Compound & System & Method & Remark & Principal component of the ¹¹¹Cd A tensor smallest in absolute value [MHz] & Intermediate-magnitude principal value of the ¹¹¹Cd hyperfine tensor [MHz] & Principal component of the ¹¹¹Cd A tensor largest in absolute value [MHz] \\
\hline
GaN (gallium(III) nitride) & (F$_{i}$–Cd$_{Ga}$) defect complex, charge -1, spin 1/2, about C1 symmetry, nucleus: Cd with 4 N at 2.15 to 2.52 Å and 1 F at 2.37 Å, part of the defect, 2.52 Å from the atom with the most spin & HSE06 & the isotropic part lacks core polarization & 154 & 217 & 222 \\